Calculated properties

SCAN run on vacancy-ordered double perovskite potassium hexabromoosmate finished: electronic density of states near the Fermi level (within about 0.4 eV) = 0.374 states/eV per atom, spin polarisation in the vicinity of the Fermi level = -97.63 %, maximum atom-resolved spin moment = 1.418 Bohr magnetons